DFT results

compound, symmetry, case, theory, remark, result
cubic ruthenium aluminide (RuAl), Pm-3m, "potassium diffusion by exchange with a vacancy, on the Ru sublattice, in a pair with one Ru vacancy", PBEsol on r2SCAN geometries, not checked against measurements; may not be converged with the cell's size, solute–vacancy binding energy (positive = attractive) 0.67 eV
amorphous 1:3:2 indium-gallium-zinc oxide, -, "O atom (bonded to 2 Ga and 1 Zn; 3.38 Å from the defect) at interstitial H (charge -1; as a hydroxyl; nearest metals Ga at 2.3 Å, Zn at 2.5 Å, Zn at 3.0 Å, In at 3.2 Å and Zn at 3.4 Å)", r2SCAN, "not checked against measurements; a learned potential made the glass; metals trap two of the electrons, and in HSE06 such forms are almost never as stable as charge +1; without the cell's charged background, about 0.2 eV higher per unit of positive charge; with the core hole its sign may differ", "initial-state O 1s core-level binding energy shift relative to the O average in the defect-free film 0.30 eV; initial-state contribution to the O 1s binding energy shift, referenced to the same atom with no defect present 0.03 eV"